Simulation summary

[HSE06] V_O near the a-HfO2/a-Al2O3 interface, 1.9 Å into the amorphous Al2O3 from interface 1, at a site bonded to 3 Al (remark: one site in one model; a metastable level; this method missed its lab check; includes rebonding): vertical level above valence band of amorphous HfO2 (charge +1 to 0) = 5.05 eV, relaxation energy after the vertical transition (charge +1 to 0) = 1.60 eV, vertical level above valence band of amorphous HfO2 (charge 0 to +1) = 1.78 eV, relaxation energy after the vertical transition (charge 0 to +1) = 1.67 eV, mass-weighted displacement ΔQ between the charge states (+1/0) = 2.7 amu^½ Å